DFT results

Formula; Symmetry; Functional; Remark; Formation energy [eV per atom]
La₂CoSi₂; C2/m; BEEF-vdW; doubtful: it includes the strain energy of another functional's geometry; -0.62
HfTiNiSi2; Pmc21; MACE-MPA-0 (machine-learned potential); -; -0.75
YMn₂GeSi; I4mm; MACE-MPA-0 (machine-learned potential); -; -0.59
Nb3CoRu2Si3; Amm2; DFT-r2SCAN; -; -0.66
Ti₂MoCu; P4/mmm; vdW-DF2; doubtful: it includes the strain energy of another functional's geometry; -0.11
Cd₂Hg₄S₃Se₃; Cm; DFT-PBEsol; -; -0.31
Nb₂VRu₆Zn₃; Immm; DFT-PBEsol; -; -0.23
ScZrRuGa; P4mm; DFT-PBEsol; -; -0.63
normal spinel Mg₂SnO₄; -; DFT-r2SCAN; -; -2.52
Mn2ZrGe2; I4/mmm; PET-OMat-S (machine-learned potential); -; -0.40
Li₄SeO₅; C2/c; DFT-HSE06; -; -1.68
CdZn₅Te₆; Cm; SevenNet-l3i5+D3(BJ) (machine-learned potential); -; -0.38
V₉Te₂Se₆; P1; DFT-PBEsol; -; -0.61
Tl₂WBr₆; I4/m; BEEF-vdW; doubtful: it includes the strain energy of another functional's geometry; -0.78
LaAu₂In; P6₃/mmc; DFT-PBEsol; -; -0.70
Ta₅Ru; C2/m; SCAN+rVV10; doubtful: it includes the strain energy of another functional's geometry; -0.23
Ba₄SbTe₂Br; I4/mmm; rev-vdW-DF2; doubtful: it includes the strain energy of another functional's geometry; -1.74
Na₂CdSiSe₄; I4̄; DFT-PBEsol; -; -0.74
MgZn₅STe₂Se₃; Pm; DFT-HSE06; -; -0.86
HfTi₃S₂Se₄Te₂; Cm; PET-MAD-S 1.6 (machine-learned potential); doubtful: it includes the strain energy of another functional's geometry; -1.29
CaFeCoC₂; I4̄m2; DFT-HSE06; doubtful: it includes the strain energy of another functional's geometry; 0.32
Ba₄Mg₄SiGe₃; Pm; DFT-r2SCAN; -; -0.55
CaGa₃Al; I4mm; r2SCAN+SOC; doubtful: it includes the strain energy of another functional's geometry; -0.37
TaRh; P2/m; DFT-HSE06; doubtful: it includes the strain energy of another functional's geometry; -0.59
Mg₄AuZn₃; R3̄m; PET-MAD-S 1.6 (machine-learned potential); -; -0.23
fluorite-type PtSn2; Fm-3m; r2SCAN+SOC; -; -0.42
ZrMoSi; Pnma; optB88-vdW; doubtful: it includes the strain energy of another functional's geometry; -0.66
Zr₄SnPN₂; P6̄m2; DFT-r2SCAN; -; -1.44
K₂LaReN₄; I4̄; r2SCAN+SOC; doubtful: it includes the strain energy of another functional's geometry; -0.75
AsNbO₄; P1̄; DFT (LDA); doubtful: it includes the strain energy of another functional's geometry; -2.27
AgBS₂; R3c; DFT (LDA); doubtful: it includes the strain energy of another functional's geometry; -0.30
Cs₃La₃TeS₅; Cm; DFT-r2SCAN; -; -2.10